Compound; Case; Functional; Remark; Tungsten 4f binding-energy shift relative to the mean line inside defect-free monolayer WSe₂ [eV]
amorphous HfO2 on monolayer WSe2; "W atom (bonded to 1 H at 1.69 Å and 5 Se at 2.51 to 2.54 Å; bonded to the added H; 3.1 Å into the monolayer WSe2 from the other interface) at a Se vacancy with added 2 H (charge 0; 2.0 Å into the monolayer WSe2 from the interface) in a stack"; HSE06 ΔSCF on HSE06+D3(BJ) geometries; "atoms' shifts narrowly missed their lab check; one small model of the interface"; -0.31